{"compound": "YScIn2N4", "space_group": "P4mm", "system": "(110) surface, 4.7 Å film", "method": "HSE12s", "computed bandgap energy [eV]": 1.51}
{"compound": "Sr2RuRhO6", "space_group": "R-3", "system": "neutral O vacancy, 30-atom cell", "method": "PBEsol", "remark": "doubtful: the moment doesn't fit the electron count, so bands are partly filled on this k-mesh", "electronic density of states near the Fermi level (within about 0.4 eV) [states/eV per atom]": 0.486, "spin polarization near the Fermi level [%]": 0.28, "total magnetic moment per cell [μB]": 8.128, "maximum local spin moment [μB]": 1.340}
{"compound": "hcp Y", "system": "zirconium on a lattice site, site fraction 1/36", "method": "r2SCAN", "substitutional energy [eV]": 0.42}
{"compound": "Au10 Pd3 W2 Zn1", "space_group": "Amm2", "method": "r2SCAN", "volume [Å3/atom]": 16.6}
{"compound": "Sr", "space_group": "Im-3m", "system": "(111) surface, 8.1 Å film", "method": "PBEsol+D3(BJ)", "electronic density of states near the Fermi level (within about 0.2 eV) [states/eV per atom]": 1.679}
{"compound": "Ca1 Se4 Y2", "space_group": "Imma", "system": "bismuth atom occupying a selenium lattice site (4-fold site), site fraction 1/32", "method": "r2SCAN", "substitutional energy [eV]": 3.55}
{"compound": "Pd1 Pt6 V1", "space_group": "P4/mmm", "system": "neutral palladium vacancy, 32-site supercell, all Δμ = 0 relative to the elemental phases", "method": "r2SCAN", "remark": "doubtful: it includes the strain energy of another functional's geometry", "formation energy E_f [eV]": 0.77}
{"compound": "Sr3InRhO6", "space_group": "R-3c", "system": "Ru substituting for Rh, 1 in 4", "method": "HSE06", "computed ε(lowest unoccupied) − ε(highest occupied) [eV]": 2.158, "total magnetic moment per cell [μB]": 1, "maximum local spin moment [μB]": 0.822}
{"compound": "Au2 Pd6 Zr1(100)", "space_group": "C2/m", "system": "4.2 Å slab", "method": "PBEsol", "electronic density of states near the Fermi level (within about 0.2 eV) [states/eV per atom]": 1.091}
{"compound": "In1 Ni2 Pu2(100)", "space_group": "P4/mbm", "system": "7.1 Å slab", "method": "HSE06", "remark": "not the ground state; doubtful: it includes the strain energy of another functional's geometry", "surface energy [J/m2]": 1.17}
{"compound": "Cl5 Ni1 Rb2", "space_group": "I4mm", "method": "PBEsol", "volume [Å3/atom]": 28.2}
{"compound": "Pb3 S2 Se2 Sn1", "space_group": "Pmm2", "system": "phosphorus atom occupying a selenium lattice site (next to 6 Pb), site fraction 1/8", "method": "r²SCAN+SOC", "remark": "doubtful: it includes the strain energy of another functional's geometry", "substitutional energy [eV]": 1.77}